{"formula": "HfO2", "sg": "Pca21", "case": "F on O's site next to Sr on Hf's site", "xc": "PBE0", "remark": "the host may rearrange around F_O–Sr_Hf(+2); the host may rearrange around Sr_Hf(+1)", "association energy for F_O^{•} + Sr_Hf^{•} ⇌ (F_O-Sr_Hf)^{••} (positive = bound) [eV]": 0.36}
{"formula": "ordered Hf0.5Zr0.5O2", "sg": "Pc", "case": "Al at the Zr position paired with Y at the Hf position, ordered alloy", "xc": "PBE0", "association energy for Al_Zr^{×} + Y_Hf^{×} ⇌ (Al_Zr-Y_Hf)^{×} (positive = bound) [eV]": 1.34, "association energy for Al_Zr′ + Y_Hf′ ⇌ (Al_Zr-Y_Hf)′′ (positive = bound) [eV]": -0.01}
{"formula": "Si", "case": "As substitutional paired with a P substitutional", "xc": "DFT-r2SCAN", "association energy for As_Si^{•} + P_Si^{•} ⇌ (As_Si-P_Si)^{••} (positive = bound) [eV]": -0.78}
{"formula": "β-Ga2O3", "sg": "C2/m", "case": "Zn at the Ga position paired with Zn at the Ga position", "xc": "DFT-HSE06", "association energy for Fermi energy at mid-gap (positive = bound) [eV]": -0.38, "association energy for Fermi energy at the conduction band edge (positive = bound) [eV]": -0.38, "association energy for neutral defects (positive = bound) [eV]": 0.70}
{"formula": "4H-SiC", "case": "C-on-Si antisite paired with a C interstitial", "xc": "DFT-HSE06", "association energy for C_Si^{×} + C_i^{••} ⇌ (C_Si-C_i)^{••} (positive = bound) [eV]": 3.83, "association energy for C_Si^{×} + C_i^{•} ⇌ (C_Si-C_i)^{•} (positive = bound) [eV]": 3.66, "association energy for C_Si^{×} + C_i^{×} ⇌ (C_Si-C_i)^{×} (positive = bound) [eV]": 3.61, "association energy for C_Si^{×} + C_i′ ⇌ (C_Si-C_i)′ (positive = bound) [eV]": 3.47}
{"formula": "alpha-quartz SiO2", "sg": "P3221", "case": "Zr at the Si position paired with a missing O atom", "xc": "DFT-r2SCAN", "remark": "Zr_Si–v_O(+2) may not be converged", "association energy for Zr_Si^{×} + V_O^{••} ⇌ (Zr_Si-V_O)^{••} (positive = bound) [eV]": 1.79}
{"formula": "GaN", "case": "Ge at the Ga position paired with a N interstitial", "xc": "DFT-HSE06", "association energy for Fermi energy at the valence band edge (positive = bound) [eV]": -1.02, "association energy for Fermi energy at mid-gap (positive = bound) [eV]": -0.22, "association energy for Fermi energy at the conduction band edge (positive = bound) [eV]": 0.97, "association energy for neutral defects (positive = bound) [eV]": 1.56}
{"formula": "bixbyite In2O3", "case": "Mg at the In position paired with Zn at the In position", "xc": "PBE0", "association energy for Mg_In^{×} + Zn_In^{×} ⇌ (Mg_In-Zn_In)^{×} (positive = bound) [eV]": 1.53, "association energy for Mg_In′ + Zn_In′ ⇌ (Mg_In-Zn_In)′′ (positive = bound) [eV]": -0.37}
{"formula": "cubic Y2O3", "sg": "Ia-3", "case": "Al at the Y position paired with Si at the Y position", "xc": "DFT-HSE06", "remark": "the host may rearrange around Al_Y–Si_Y(+3)", "association energy for Fermi level at the host's own trapped hole's level (positive = bound) [eV]": 0.19}
{"formula": "ZnO", "case": "Li at the Zn position paired with a H interstitial defect", "xc": "DFT-HSE06", "remark": "Li_Zn probably holds its hole too weakly here", "association energy for Fermi energy at mid-gap (positive = bound) [eV]": 1.15, "association energy for Fermi energy at the conduction band edge (positive = bound) [eV]": 1.15}
{"formula": "monoclinic ZrO2", "sg": "P21/c", "case": "Sr on Zr's site next to interstitial H", "xc": "DFT-r2SCAN", "remark": "the host may rearrange around Sr_Zr–H_i(+1); the host may rearrange around Sr_Zr(0)", "association energy for Sr_Zr^{×} + H_i^{•} ⇌ (Sr_Zr-H_i)^{•} (positive = bound) [eV]": 0.33}
{"formula": "alpha-Al2O3", "sg": "R-3c", "case": "Ca on Al's site next to N on O's site", "xc": "DFT-r2SCAN", "remark": "Ca_Al–N_O(+4) can rearrange into a lower defect; Ca_Al–N_O(+4) may not be converged; the host may rearrange around Ca_Al–N_O(+4)", "association energy for Ca_Al^{•} + N_O^{•••} ⇌ (Ca_Al-N_O)^{••••} (positive = bound) [eV]": 1.74}